| Crystal | Space group | System | Method | Remark | Result |
|---|---|---|---|---|---|
| LiCrAsI | P3m1 | - | GGA-PBE | without LO-TO splitting | highest zone-center phonon 313 cm-1 |
| CdMg<sub>3</sub>S<sub>3</sub>Te | P3m1 | under biaxial strain of -1% in the (0001) plane | GLLB-SC | - | hole mass (harmonic mean over directions) 0.503 m_e |
| W<sub>2</sub>MoSi<sub>6</sub> | Fmmm | - | revTPSS | doubtful | density of states within about 0.2 eV of the Fermi level 0.077 states/eV per atom |
| MgCdTe<sub>2</sub> | P-4m2 | - | PBE0@PBE | - | calculated smallest direct gap 2.944 eV |
| NbWMo<sub>2</sub>Se<sub>8</sub> | Pmm2 | under biaxial strain of -0.8% in the (010) plane | PBE+D3(BJ) | - | volume 19.8 Å³/atom |
| KLiMoO4 | Cm | - | GGA-PBEsol | - | lattice constant a 12.14 Å; lattice constant b 5.888 Å; lattice constant c 6.960 Å; density 2.913 g/cm³; mean distance to the nearest neighbour 1.904 Å; β of the conventional cell 109.2 ° |
| Na2NiGeO4 | Pc | - | PBE+U | - | largest spin moment on one atom 1.800 μB |
| In4P2AsSb | P-42m | - | SCAN | doubtful: it includes the strain energy of another functional's geometry | formation energy -0.27 eV/atom |
| Rb<sub>2</sub>CuV<sub>2</sub>O<sub>7</sub> | Cc | - | r²SCAN | - | calculated gap between filled and empty bands at the mesh's k-points, which can be wider than the band gap (0 if under 0.1 eV) 1.57 eV |
| NbSn<sub>4</sub>S<sub>8</sub>Se<sub>2</sub> | P3m1 | - | rev-vdW-DF2 | - | density of states within about 0.4 eV of the Fermi level 0.196 states/eV per atom |
| Mg<sub>3</sub>CdZn<sub>2</sub>O<sub>6</sub> | P3m1 | - | r2SCAN+D4 | - | electron effective mass 0.33 m_e |
| SnSiO<sub>4</sub> | P2<sub>1</sub> | under biaxial strain of +2% in the (001) plane | GGA-PBE | - | energy relative to the unstrained cell 1.520 meV/atom; mean in-plane stress, positive in tension 0.635 GPa |